compound & symmetry & method & minimum calcium–bismuth bond distance d_min [angstrom] & minimum lanthanum–bismuth bond distance d_min [angstrom] \\
\hline
intermetallic CaLa2Bi3 & #71 & r2SCAN+rVV10 & 3.29 & 3.29 \\